Calculated properties

Within r²SCAN, a neutral Si vacancy defect (Vac_Si) (next to 2 Mo, 5 Si and 3 W) in ordered W0.75Mo0.25Si2 (space group Pmmm, #47) (24-atom host supercell) is found to have a DOS within ~0.4 eV of EF of 0.354 states/eV per atom. Within GGA-PBEsol, Rh3Ru (space group Pm-3m, #221) is found to have a mean atomic volume of 13.4 A^3/atom. ordered In0.75Ga0.25N (space group Cm, #8) was studied in GGA-PBE, where its mean atomic volume equals 14.9 A^3/atom. Within DFT-LDA, Ti3CN2 (space group P-3m1) is found to have a DOS within ~0.2 eV of EF of 0.364 states/eV per atom. Within optB86b-vdW, a (110)-oriented film of Al2CoMn (thickness ≈ 8 Å) is found to have a work function of 4.85 eV. A (11-20) slab of WC-type NNb (slab thickness = 5.9 Å) was studied in GGA-PBE (remark: doubtful: it includes the strain energy of another functional's geometry), where its surface energy per unit area equals 2.84 J/m². Within r²SCAN, a (010) slab of BiSbYb (space group Amm2, #38) (slab thickness = 9.1 Å) (remark: doubtful: it includes the strain energy of another functional's geometry) is found to have a surface energy per unit area of 0.77 J/m². O4SiTi (space group Cmmm, #65) was studied in GGA-PBEsol, where its cell parameter a equals 6.239 angstrom, its cell parameter along the b axis equals 6.296 angstrom and its length of lattice vector c equals 2.783 angstrom. Within GGA-PBEsol, a (110) slab of Al2CuMn (space group P4/mmm, #123) (slab thickness = 4.0 Å) is found to have a DOS within ~0.2 eV of EF of 0.598 states/eV per atom, a spin polarization near the Fermi level of -22.64 % and a max. atomic spin moment ms of 2.965 μB. Within PET-MAD-S 1.6+D3(BJ) (machine-learned potential), Cd2HgSeTe2 (space group Imm2, #44) is found to have a mean atomic volume of 32.6 A^3/atom. Within HSE, ordered Ga0.4Al0.6As (space group Cm, #8) is found to have a computed band gap of 1.91 eV. Sn substituting for Si in HfTiGe2Si2 (space group F222) (25% Sn) was studied in r²SCAN, where its DOS within ~0.4 eV of EF equals 0.326 states/eV per atom. A neutral Si vacancy (site 5 of 7) in Si7C (space group C2/m) (32-atom cell, Si-rich) was studied in optB88-vdW (remark: doubtful: it includes the strain energy of another functional's geometry), where its formation energy E_f equals 1.60 eV. Within r²SCAN, a (10-10) slab of Mg2Pb (space group P-3m1, #164) (slab thickness = 14.7 Å) is found to have a DOS within ~0.2 eV of EF of 0.448 states/eV per atom. Within revPBE+D3(BJ), a 2D slab of I8MgPb3 (space group P2/m, #10) (layer count 2) is found to have a harmonic average of the effective mass of holes over crystal directions of 1.733 m_0. A sheet of NaBiCl4 was studied in PBEsol+D3(BJ), where its CBM depth below vacuum equals 4.77 eV. LaMnRuSi2 (space group I-4m2, #119) was studied in PET-OMat-S (machine-learned potential), where its C44 equals 85.55 GPa, its ν_VRH equals 0.249, its longitudinal sound speed in the polycrystalline material equals 5.594 km s⁻¹, its polycrystalline shear wave velocity equals 3.233 km s⁻¹ and its Debye temperature derived from elastic moduli equals 410.5 K. A neutral Hf vacancy defect (Vac_Hf) in HfO3Pb (space group Pbam, #55) (40-atom supercell, elemental reference states) was studied in vdW-DF-C09 (remark: doubtful: it includes the strain energy of another functional's geometry), where its formation energy E_f equals 15.40 eV. A neutral O vacancy defect (Vac_O) (site 3 of 4) in ordered Sn0.25Ge0.25Si0.5O2 (space group C2, #5) (24-atom host supercell) was studied in HSE06@PBE, where its computed largest Eg near the Fermi energy equals 4.908 eV and its computed energy gap between occupied and unoccupied states equals 4.908 eV. Within r²SCAN, a neutral Sn vacancy defect (Vac_Sn) in ordered Ge0.5Sn0.5O2 (space group P2_1/c, #14) (36-atom host supercell) is found to have a total spin magnetic moment of the cell of 4 μB and a max. atomic spin moment ms of 0.668 μB. YNbV5Sn6 (space group Cmm2) was studied in SCAN (remark: doubtful: it includes the strain energy of another functional's geometry), where its enthalpy of mixing ΔH_mix from the P6/mmm end members YNb6Sn6 and YV6Sn6 equals 9.048 meV per atom. A (100) slab of CoMgO2 (space group Pmn2_1, #31) (slab thickness = 4.9 Å) was studied in PBE0 (remark: not the ground state; doubtful), where its ionization potential (IP) equals 5.74 eV. A neutral W vacancy defect (Vac_W) (site 1 of 2) in Si8TaW3 (space group Fmmm, #69) (24-atom host supercell) was studied in GGA-PBEsol, where its DOS within ~0.4 eV of EF equals 0.304 states/eV per atom. A (100) slab of Be2CaGe2 (space group P4/nmm, #129) (slab thickness = 12.1 Å) was studied in r2SCAN+D3(BJ) (remark: doubtful: it includes the strain energy of another functional's geometry), where its surface energy per unit area equals 1.19 J/m².